DFT results

Formula & Space group & Theory & Result \\
\hline
NaRhF4 & P21/c & r2SCAN meta-GGA & Rh–F nearest-neighbor distance 1.96 Å; Na–F nearest-neighbor distance 2.21 Å \\
Pt7Bi & Fm-3m & r2SCAN meta-GGA & Pt–Bi nearest-neighbor distance 2.85 Å; nearest-neighbour Pt–Pt distance 2.85 Å \\
hexagonal Zr$_6$CuIn$_2$ & P$\bar{6}$2m & r2SCAN meta-GGA & Zr–Cu nearest-neighbor distance 2.68 Å; Zr–In nearest-neighbor distance 3.04 Å \\
tetragonal RbNaN$_4$ & I4$_1$/amd & r2SCAN meta-GGA & nearest-neighbour N–N distance 1.17 Å; Na–N nearest-neighbor distance 2.41 Å; Rb–N nearest-neighbor distance 3.05 Å \\